| compound | system | method | remark | result |
|---|---|---|---|---|
| amorphous HfO2 with 6.7 OH per nm² | reaction O-H* + ZnEt2 → O-ZnEt* + C2H6 (first ligand exchange), 1.19 nm² cell | transition-state theory on ωB97M-V//r²SCAN+rVV10 | r2SCAN+rVV10 missed its lab check on barriers; one patch of a glass that a learned potential made | log10 of the rate coefficient in s⁻¹ for crossing the barrier out of the adsorbed state at 400 °C 7.1 |
| noncrystalline SiO2 surface with 4.1 OH per 100 Å² | etch step (*O)2SiF2 + H2O(g) + H2O(g) → (*O)SiF2(OH) + *OH + H2O(g) (H2O breaking the Si-O back bond, with a second H2O as the proton's relay; once the site has reacted with 1 HF), Si site with initial bond lengths Si-F 1.57, 1.58 Å and Si-O 1.60, 1.61 Å, breaking the 1.61 Å bond, 1.45 nm² cell | transition-state theory on HSE06-D3(BJ)//r²SCAN+rVV10 with a CCSD(T) cluster correction | r2SCAN+rVV10 missed its lab check on barriers; a higher saddle may lie on the way; one patch of a glass that a learned potential made; one site of one small amorphous model; the surface is metastable, as it has a lower form | common logarithm of the rate coefficient in s⁻¹ for crossing the barrier from the adsorbed state at 25 °C -7.9; common logarithm of the rate coefficient in s⁻¹ for crossing the barrier from the adsorbed state at 250 °C 0.0 |